Simulation summary

[r2SCAN] TiTaRe₂ (space group #225): r2SCAN product of volumetric thermal expansion coefficient and isothermal bulk modulus at 300 K = 4.04 MPa/K, magnitude of the mean linear thermal expansivity αL at 300 K, calculated with r²SCAN = 5.0 ppm/K
[r2SCAN] Ti2AlB2 (space group P-6m2): r2SCAN product of volumetric thermal expansion coefficient and isothermal bulk modulus at 300 K = 3.12 MPa/K
[r2SCAN] LiCuIn₂S₄ (space group #82): r2SCAN product of volumetric thermal expansion coefficient and isothermal bulk modulus at 300 K = 1.46 MPa/K, coefficient of linear thermal expansion α along the lowest-expansion axis (300 K, r²SCAN) = 6.8 ppm/K
[r2SCAN] ScTi₂B₆ (space group #191): r2SCAN product of volumetric thermal expansion coefficient and isothermal bulk modulus at 300 K = 3.61 MPa/K
[r2SCAN] Na₂AuBi (space group #63): r2SCAN product of volumetric thermal expansion coefficient and isothermal bulk modulus at 300 K = 2.47 MPa/K
[r2SCAN+rVV10] Cs4BeP2 (space group R-3m): r2SCAN product of volumetric thermal expansion coefficient and isothermal bulk modulus at 300 K = 1.27 MPa/K, adiabatic barocaloric coefficient dT/dp at 300 K from r2SCAN with van der Waals corrections = 24.1 K/GPa
[r2SCAN] ε-titanium(II) hydride (space group #139): r2SCAN product of volumetric thermal expansion coefficient and isothermal bulk modulus at 300 K = 2.84 MPa/K
[r2SCAN] PbBiO2I (space group Cmcm): r2SCAN product of volumetric thermal expansion coefficient and isothermal bulk modulus at 300 K = 2.39 MPa/K, adiabatic temperature rise per unit pressure at 300 K from r2SCAN = 10.7 K/GPa
[r2SCAN+rVV10] Na₂CdSnS₄ (space group #121): r2SCAN product of volumetric thermal expansion coefficient and isothermal bulk modulus at 300 K = 2.99 MPa/K, adiabatic barocaloric coefficient dT/dp at 300 K from r2SCAN with van der Waals corrections = 15.4 K/GPa
[r2SCAN] LiNbTe₂ (space group #194): r2SCAN product of volumetric thermal expansion coefficient and isothermal bulk modulus at 300 K = 2.47 MPa/K
[r2SCAN] RbLaO₂ (space group #166): r2SCAN product of volumetric thermal expansion coefficient and isothermal bulk modulus at 300 K = 2.78 MPa/K, magnitude of the thermal pressure coefficient at 300 K (r2SCAN) = 2.78 MPa/K
[r2SCAN] wurtzite aluminum monophosphide (space group #186): r2SCAN product of volumetric thermal expansion coefficient and isothermal bulk modulus at 300 K = 0.92 MPa/K